Calculated properties

rev-vdW-DF2//r²SCAN+rVV10 run on Ru(0001)-(2×2)-O (0.25 ML, hcp sites), butanethiol adsorbed, 1.01 nm² cell (remark: not checked against measurements) finished: adsorption energy for molecular (undissociated) adsorption, negative if favorable = -1.67 eV
DFT-r2SCAN run on an SnS-type monolayer of SnS, at -2% biaxial strain, in a form with the polar displacement turned along the zigzag axis, on the polar form's lattice (remark: not checked against measurements) finished: energy difference ΔE relative to the polar phase = 161.22 meV per 4-atom cell
r²SCAN with semicore states run on amorphous mixed oxide of indium, gallium and zinc in the atomic proportions 1:3:2, Ga atom (bonded to 4 O at 1.81 to 1.88 Å) (the lower in coupling of 2 such), defect-free, quenched sample 7 (remark: such values missed their lab check; a learned potential made the glass) finished: gallium-71 quadrupolar coupling C_Q = -13.5 MHz
transition-state theory on optB88-vdW//r²SCAN+rVV10 run on non-crystalline Si3N4 with 4.3 surface NH2 and 4.3 surface NH per square nanometer, reaction N-H* + SiMe2(C2H4CF3)(NMe2) → N-SiMe2(C2H4CF3)* + HNMe2 (SiMe2(C2H4CF3)(NMe2) = (dimethylamino)dimethyl(3,3,3-trifluoropropyl)silane), 1.16 nm² cell, gas at 10 Pa (remark: r2SCAN+rVV10 missed its lab check on sticking probabilities; its edge-sharing tetrahedra may be unusually reactive; one patch of a glass that a learned potential made; the slab has a lower form) finished: Arrhenius activation energy at 250 °C, relative to the adsorbed state = 1.37 eV, log10 of the surface reaction rate constant relative to the adsorbed state, k in s⁻¹, T = 250 °C = -2.2, log10 kr (reverse reaction, kr in s⁻¹) at 250 °C = -3.1, log10 of the reaction probability at 250 °C = -11.8
RPBE on rescaled r²SCAN geometries run on TiSi (space group Pnma, #62), N interstitial, most stable site, N next to 4 Ti and 2 Si, N taken from NH3 with release of H2 (remark: not checked against measurements) finished: solution energy E_sol excluding zero-point energy = 1.72 eV, ZPE-corrected solution energy (ZPE from r2SCAN) = 1.30 eV
r²SCAN+rVV10 run on amorphous SiO2 surface with an OH density of 4.1 nm⁻², reaction O-[C3H9Si]* + HfCp2Cl2 → O-Hf(C5H5)2Cl* + [C3H9Si]Cl (HfCp2Cl2 = dichlorobis(cyclopentadienyl)hafnium) at a full inhibitor layer of (dimethylamino)trimethylsilane (bound by SiMe3(NMe2) + H* → SiC3H9* + C2H7N; 2.8 per nm²), less one molecule per cell,, 1.45 nm² cell (remark: one patch of a glass that a learned potential made; the slab has a lower form) finished: Si–Cl distance between the reacting atoms in the transition state = 2.45 Å, Hf–O distance between the reacting atoms in the transition state = 2.49 Å, Si–O distance between the reacting atoms in the transition state = 2.24 Å, Hf–Cl distance between the reacting atoms in the transition state = 2.57 Å
r²SCAN+rVV10 run on clean TiN(100), reaction [C2H5O]* + Hf(NMe2)4 → NMe2* + [C2H5O]Hf(NMe2)3 (Hf(NMe2)4 = tetrakis(dimethylamido)hafnium) at a full inhibitor layer of ethanol (bound by EtOH → C2H5O* + ½ H2; 6.7 per nm²), 1.78 nm² cell (remark: not checked against measurements; from a constrained structure, not a true saddle) finished: ETS − E(separated reactants) = 3.26 eV, activation energy from the adsorbed state = 3.83 eV
r²SCAN+rVV10 run on Si(110), with one H on each top Si atom, reaction Si-H* + aniline → Si-NHPh* + H2, 1.25 nm² cell (remark: not checked against measurements) finished: reaction energy from the separated reactants to the adsorbed products = -0.45 eV, overall reaction energy, separated reactants to separated products = -0.40 eV, by-product desorption energy = 0.05 eV
HSE06 on r²SCAN geometries run on amorphous InGaZnO4, H atom (of a hydroxyl; nearest O at 0.979 and 2.11 Å; its O has Zn at 2.00 Å (which has 4 O), Zn at 2.15 Å (4 O), In at 2.18 Å (6 O)) at interstitial H (charge +1; as a hydroxyl; nearest metals Zn at 2.5 Å, Zn at 2.5 Å, In at 2.6 Å, Zn at 2.7 Å and Ga at 3.1 Å) (remark: such values missed their lab check, which had only other elements; a learned potential made the glass; includes a lasting rearrangement of the glass) finished: ²H C_Q = 0.258 MHz, quadrupolar asymmetry parameter ηQ = 0.07
r²SCAN+rVV10 on rescaled PBEsol geometries run on NiSi2, (335) surface, fluorite structure, unreconstructed, terrace ending in a whole Si-Ni-Si layer, vicinal to (111), lowest-energy edge termination in PBEsol at midway chemical potentials, whose least coordinated atom is Si with 5 neighbours, stoichiometric (remark: not checked against measurements) finished: specific surface energy = 1.56 J/m2
ωB97M-V/SMD//B3LYP-D4 with 12 explicit outer waters run on aqueous half-reaction [RuF(OH)(H2O)4]²⁺ + e⁻ ⇌ [RuF(OH)(H2O)4]⁺ (remark: the method's mean absolute error on like measurements is 0.19 V) finished: standard redox potential (vs. SHE) = 1.22 V
TASK on r²SCAN geometries run on AlAs (space group F-43m, #216), (110) APB, after sliding sideways from the ideal structure, under 2% tensile biaxial strain in the plane, repeated every 30 Å (remark: not checked against measurements) finished: computed bandgap narrowing = 0.683 eV, valence-band offset relative to the perfect crystal (positive when the edge is higher) = 0.579 eV, ΔEc relative to the perfect crystal (positive = higher in energy) = -0.104 eV
PBE0-D3(BJ) on r²SCAN+rVV10 geometries run on organosilicate glass (SiCOH) with two methyl groups to three Si (modelled as Si27C18O45H54), reaction Si-CH3 + HCl → Si-Cl + CH4 of one molecule with one Si-CH3 bond, lowest found in a search over such bonds (remark: barely checked against measurements; the glass is a bond-switching model; probably about 0.2 eV too low, to judge by coupled cluster on molecules) finished: transition-state energy relative to the gas-phase molecule and pristine glass = 1.35 eV
ωB97X-D3(BJ) run on the transition state of the gas-phase oxidative addition Ru(C6H6) + HCl → RuH(C6H6)Cl, singlet path (remark: spin-contaminated) finished: abs(ν_imag) = 433 cm⁻¹, Hirshfeld group charge Q of the atoms originating from the first reactant = -0.12 e, magnitude of the net spin population on the first reactant's atoms = 0.01
rev-vdW-DF2//r²SCAN+rVV10 run on InF3 in its bulk form (space group R-3c), etch reaction InF3(s) + Hhfac(g) → InF2(hfac)(g) + HF(g) (remark: only r2SCAN+rVV10 has a lab check's verdict) finished: ΔE_overall per atom removed = 2.29 eV
scalar-relativistic r²SCAN run on isolated neutral B–Au atom pair, lowest electronic state found, spin-unrestricted finished: ⟨S^2⟩ at 1.1 Å separation = 0.00, ⟨S^2⟩ at 1.2 Å separation = 0.00, ⟨S^2⟩ at 1.3 Å separation = 0.00, ⟨S^2⟩ at 1.4 Å separation = 0.00, ⟨S^2⟩ at 1.5 Å separation = 0.00, ⟨S^2⟩ at 1.6 Å separation = 0.00
ωB97X-D3(BJ) run on gaseous CH3CF2CH3⁺, doublet, cation of: 2,2-difluoropropane finished: Hirshfeld spin density on the carbon bearing no hydrogen atoms = 0.21, unpaired spin population on each fluorine from Hirshfeld analysis = 0.10
LAK on r²SCAN geometries run on InAs (space group F-43m) doped with 5.6×10²⁰ cm⁻³ Zn occupying 3.12% of the In sublattice, periodic array of neutral dopants, at the undoped r2SCAN+rVV10 lattice, no spin-orbit coupling (remark: the same calculation in HSE06 missed its lab check) finished: computed Δ(EC − EV) of the pristine host with the same density p of jellium-compensated holes = 0.004 eV, optical band gap widening (undoped host, same hole concentration, jellium background) = 0.357 eV, m*h,opt of the undoped host at matched carrier density with jellium compensation = 0.492 m_e, bare plasma energy of the undoped host with the same number of holes in jellium = 1.25 eV
RPBE//rev-vdW-DF2 run on step in which adsorbed AlI3 and adsorbed RhCl3 react to give adsorbed AlClI3 and adsorbed RhCl2 on Al/Rh-terminated RhAl(110) (remark: this method puts whole depositions too far uphill) finished: ΔE_rxn (species adsorbed separately) = -0.79 eV
DD-r²SCAN run on ZrHfO4 (space group Pc, #7), F-for-O substitution next to a Ga-for-Hf substitution, an ordered alloy, in its lowest form at each charge (remark: not checked against measurements) finished: algebraically smallest eigenvalue of Pij, the elastic dipole tensor, in the 0 charge state (positive if the crystal expands) = -5.8 eV, middle principal value of the elastic dipole tensor Pij at q = 0 (positive = expands the crystal) = -2.7 eV, highest principal component of the elastic dipole tensor, P_max (charge state 0, positive for expansion of the host) = 4.4 eV
RPBE//rev-vdW-DF2 run on CH3O adsorbed on F-precovered Mo(110) with 7.1 F atoms per nm², 1.12 nm² cell (remark: the same calculation in rev-vdW-DF2 missed its lab check on clean surfaces) finished: formation energy relative to CH4(g), H2O(g) and H2(g) = 0.58 eV, adsorption energy relative to that on the clean surface (positive = destabilized) = 0.27 eV
PBE0-D3(BJ)//ωB97X-D3(BJ) run on gas-phase dissociation Si(NMe2)2(NEtMe) → Si(NMe2)(NEtMe) + NMe2 (remark: not checked against measurements) finished: D_0 = 2.02 eV
DFT-HSE06 run on an O vacancy with added N near the interface of SiO2 on Si0.5Ge0.5(001) strained to Si, 0.3 Å into the Si0.5Ge0.5 from interface 1 (remark: one site in one model; not checked against measurements) finished: passivation energy referenced to molecular N2 (negative = exothermic, EF at mid-gap of Si0.5Ge0.5) = -1.28 eV, passivation reaction energy (negative if exothermic) from NH3, releasing 3/2 H2 (Fermi level at mid-gap of Si0.5Ge0.5) = -0.17 eV
DFT-PBEsol run on 1T-TiTe2, r2SCAN structure (remark: without dispersion, so weakly bound layers or chains may lie too far apart; the lattice has imaginary phonons at 295 K in one or more functionals) finished: average carrier speed at the Fermi level = 4.29 ×10⁵ m/s